DFT results

[B3LYP-D4/C-PCM with no outer waters] aqueous [TaCl(OH)4(H2O)], octahedral, singlet: bond length from Ta to Cl = 2.531 Å, shortest bond length from Ta to hydroxide = 1.910 Å, longest bond length from Ta to hydroxide = 1.939 Å, bond length from Ta to water = 2.286 Å